First-principles data

Calculations on the (110) surface of Zr2TaRh (P4/mmm) (7.0 Å film) with DFT-r2SCAN yield a specific surface energy of 2.05 J/m^2.
With GAM, we obtain for CuCa$_2$F$_8$ (100) (C2/m, #12) (slab thickness = 4.4 Å) a CBM depth below vacuum of 6.02 eV.
With DFT-r2SCAN, we obtain for SnC$_5$Si$_2$ (I-4, #82) an atomic volume of 10.3 Å³ per atom.
Calculations on Cu$_2$BaSb$_2$ (100) (P4/nmm, #129) (slab thickness = 4.6 Å) with DFT-HSE06 (remark: doubtful: it includes the strain energy of another functional's geometry) yield a specific surface energy of 0.61 J/m^2.
With PBEsol+DMFT, we obtain for Ga$_3$Mn$_2$ (100) (P4/m, #83) (slab thickness = 9.0 Å) a largest screened d-shell local moment in the paramagnetic phase of 3.575 μ_B and a largest instantaneous d-shell moment m$_{inst}$ of 3.706 μ_B.
Calculations on Ir$_9$ZrHf$_2$ (P4/mmm, #123) with HSEsol yield a D(E) averaged from about 0.4 eV below to about 0.4 eV above E$_F$ of 0.498 states/eV per atom.
With DFT-r2SCAN, we obtain for a neutral Sr vacancy in Sr2Ag2ZrS5 (C2/m) (30-atom cell) a mean outward NN displacement Δr around the defect of 0.160 Å and a largest atomic shift in the host crystal of 0.731 Å.
Calculations on the (10-10) surface of Cs2LaAgI6 (P-3m1) (7.2 Å film) with MACE-MPA-0 (machine-learned potential) yield a specific surface energy of 0.04 J/m^2.
Calculations on Pd$_4$Cr (001) (I4/m, #87) (slab thickness = 5.8 Å) with DFT-PBEsol (remark: not the ground state) yield a specific surface energy of 1.94 J/m^2.
With optB88-vdW, we obtain for AuCu4Mg2Zn2 (Imm2) a calculated bandgap of 0.00 eV.
With DFT-r2SCAN, we obtain for As on the P site (AsP) (next to 2 Al, 1 Ga and 1 P) in ordered Ga$_{0.5}$Al$_{0.5}$P (C2/m, #12) (substitution level 1/16) a unit-cell parameter a of 13.12 Å, a cell parameter along the b axis of 3.862 Å, a unit cell dimension c of 6.690 Å, an average distance from the dopant site to its 4 nearest neighbors of 2.423 Å and a per-atom volume change ΔV/V$_0$ of 0.753 %.
With HSEsol, we obtain for Ni substituting for Fe in Fe2Co2Al7 (C2/m) (1 in 6) (remark: doubtful: the run may have ended in a false, metastable or unconverged electronic or spin state) a D(E) averaged from about 0.4 eV below to about 0.4 eV above E$_F$ of 0.164 states/eV per atom, a spin polarization around the Fermi energy of 12.19 %, a total magnetization of the cell of 14.51 μ_B and a maximum spin magnetic moment on a single atom of 2.393 μ_B.
With r²SCAN+SOC, we obtain for P on the Si site (PSi) (site 3 of 5) in ordered Ge$_{0.375}$Si$_{0.625}$ (P2/m, #10) (substitution level 1/20) a substitution energy of 0.40 eV.
Calculations on a neutral In vacancy defect (VIn) (site 1 of 6) in GaIn$_6$P$_4$As$_3$ (P1, #1) (28-site supercell) with DFT-r2SCAN yield a calculated highest occupied to lowest unoccupied eigenvalue gap of 0.000 eV and a calculated largest gap near E$_F$ of 0.217 eV.
With r²SCAN+SOC, we obtain for Mo$_3$V$_4$ (R-3m, #166) a D(E) averaged from about 0.2 eV below to about 0.2 eV above E$_F$ of 0.869 states/eV per atom.
With DFT-r2SCAN, we obtain for the (001) surface of rock-salt YSb (Fm-3m) (9.2 Å film) a mean nearest-neighbor separation of 3.054 Å, a film thickness measured between the outermost atomic centers of 6.383 Å and a minimum interatomic distance of 2.998 Å.
With SOGGA11, we obtain for a neutral Ge vacancy defect (VGe) (site 2 of 15) in Ge$_{15}$C (P1, #1) (Ge-rich limit, 32-atom supercell) (remark: doubtful: it includes the strain energy of another functional's geometry) a ΔE$_f$ of 2.62 eV.
Calculations on Y2Rh3Cu (R-3m) with DFT-PBEsol yield a compression modulus of 155 GPa.
Calculations on InMgLiO$_3$ (010) (Imm2, #44) (slab thickness = 10.7 Å) with SevenNet-0+D3(BJ) (machine-learned potential) yield a specific surface energy of 1.16 J/m^2.
With MACE-MPA-0 (machine-learned potential), we obtain for Pb on the Ti site (PbTi) in 1T-TiSe$_2$ (substitution level 1/9) (remark: doubtful: it includes the strain energy of another functional's geometry) a substitution energy of 3.62 eV.
With DFT-r2SCAN, we obtain for a neutral Al vacancy defect (VAl) (next to 3 P and 1 Sb) in Al$_4$PAsSb$_2$ (P3m1, #156) (32-site supercell) (remark: doubtful: the moment doesn't fit the electron count, so bands are partly filled on this k-mesh) a total magnetization of the cell of 1.444 μ_B and a maximum spin magnetic moment on a single atom of 0.343 μ_B.
Calculations on Li on the Fe site (LiFe) in L12 PtFe$_3$ (substitution level 1/24) with DFT-HSE06 (remark: doubtful: the cells may differ in a second way, such as a distortion that only some of them made, so their differences needn't come from the stated change) yield a D(E) averaged from about 0.4 eV below to about 0.4 eV above E$_F$ of 0.351 states/eV per atom and a spin polarization around the Fermi energy of -48.35 %.
Calculations on a sheet of HfTeSe4 (C2/m) (1 layer) with HSE06+D3 yield an ionization potential of 5.90 eV.
With DFT-PBEsol, we obtain for Fe$_5$Cr$_3$V (Imm2, #44) a net spin moment of 0.95 μB per atom.